Calculated properties

At the AM05 level, Pb2SbVO6 (Amm2, orthorhombic) (remark: doubtful: it includes the strain energy of another functional's geometry) shows an E_form of -1.6 eV/atom.

At the PET-OMAD-S (machine-learned potential) level, BaGe (Cmcm, orthorhombic) shows an E_form of -0.6 eV/atom.

According to PET-MAD-S 1.6 (machine-learned potential), ZrGeSi4N8 (Pm, monoclinic) has an E_form of -1.1 eV/atom.

According to PET-MAD-S 1.6 (machine-learned potential), PbGe3Si2N8 (C2) has an E_form of -0.2 eV/atom.

According to r²SCAN, Ni5PtMn4 (P4/mmm, tetragonal) (remark: doubtful: it includes the strain energy of another functional's geometry) has an E_form of -0.2 eV/atom.

At the SevenNet-l3i5 (machine-learned potential) level, LaCuO3 (Pm-3m) (started as P4/mmm) shows an E_form of -2.0 eV/atom.

According to PBE+U, MnGa5La3O14 (P321, trigonal) has an E_form of -2.8 eV/atom.

According to LDA, Cd5S2SeTe2 (I-4m2, tetragonal) has an E_form of -0.5 eV/atom.